Compound; Symmetry; Case; Functional; Remark; Result
Co₂RhNi₃Mg₆; Immm; (001)-plane biaxial strain: -2%; r2SCAN; -; lowest optical phonon at the zone centre (negative if imaginary) 88.14 cm⁻¹
BaSrCa₂O₂Te₂; P3m1; -; r²SCAN+D3(BJ); -; "lowest optical phonon at the zone centre (negative if imaginary) 47.78 cm⁻¹; mean electronic relative permittivity 4.301; long-wavelength refractive index (mean over directions) 2.074"
Si₃Ge₂Sn; I4̄m2; ε_[001] = +1.2%, uniaxial; LDA; -; "energy relative to the unstrained cell 0.942 meV/atom; uniaxial stress, positive in tension 1.168 GPa"
CaRhO6Cl; P312; -; PBEsol; -; bulk modulus 107 GPa
La₂InSi; Fm3̄m; -; WC; -; calculated band gap 0.00 eV
Cu₇Te; Fm3̄m; -; PET-MAD-S 1.6 (machine-learned potential); -; "longitudinal speed of sound in a polycrystal 4.308 km/s; transverse speed of sound in a polycrystal 2.035 km/s; elastic Debye temperature 288.1 K"
HP1-SiS₂; P2₁/c; -; HSE06+BSE; -; "binding energy of the lowest direct exciton 0.681 eV; refractive index at 589 nm with excitons 2.320"
VRuRhPt; Pmmm; -; r2SCAN; -; "density 13.59 g/cm³; mean distance to the nearest neighbour 2.662 Å; lattice constant a 3.752 Å; lattice constant b 3.778 Å; lattice constant c 3.880 Å; mean distance from the V site to its 12 nearest neighbours 2.690 Å"
SnPtS₂Se₂; C2/m; ε_[001] = -0.8%, uniaxial; HSE06+D3(BJ); -; "calculated smallest direct gap 1.758 eV; energy relative to the unstrained cell 0.627 meV/atom; uniaxial stress, positive in tension -1.137 GPa"
Ca3Cu2Ga; P4/mmm; -; HSE06; without LO-TO splitting; highest zone-center phonon 173 cm-1
InGa₃Bi₄S₄; P1; -; MACE-MPA-0 (machine-learned potential); doubtful: it includes the strain energy of another functional's geometry; energy of mixing from InBiS and GaBiS in the C2/m structure 1.048 meV/atom
NiMoO₃; R3̄; (0001)-plane biaxial strain: +1%; r²SCAN+rVV10; -; volume 10.2 Å³/atom